{"compound": "Na2Li4InSb", "space_group": "R-3m", "system": "(10-10) surface, 4.2 Å film", "method": "GGA-PBE", "work function φ [eV]": 2.04}